Calculated properties

monoclinic FeNiIr2 in C2/m
functional: HSE06
calculated energy gap: 0.00 eV

orthorhombic Ba3AlS4Br in Pnma
functional: HSE06
calculated energy gap: 4.12 eV

orthorhombic Hf4FeN2 in Cmcm
functional: r²SCAN
calculated energy gap: 0.00 eV

monoclinic Cs4ZnH6 in Cm
functional: HSE06
calculated energy gap: 3.83 eV

Au2AlBi in R-3m
functional: r²SCAN
calculated energy gap: 0.00 eV

hexagonal Ca6PtP2 in P-62m
functional: r2SCAN+rVV10
calculated energy gap: 0.00 eV

monoclinic K2TmYO4 in P2/m
functional: r²SCAN
remark: 4f levels left out
calculated energy gap: 4.56 eV

tetragonal PtS in P42/m
functional: HSE06
calculated energy gap: 1.25 eV
experiment: PtS (tetragonal, B17, P42/mmc): optical gap 0.8 eV (polycrystal)

monoclinic NbS3 in P21/m
functional: HSE06
calculated energy gap: 0.00 eV
experiment: NbS3 (type II, P21/m): band gap 0.38 eV (Peierls gap 2Δ of the charge-density-wave state)

ScGaGe in Cmcm
functional: r²SCAN
calculated energy gap: 0.00 eV

GdSiBr in P-3m1
functional: HSE06
calculated energy gap: 0.00 eV

monoclinic Ag3MnO4 in C2/m
functional: HSE06
calculated energy gap: 0.00 eV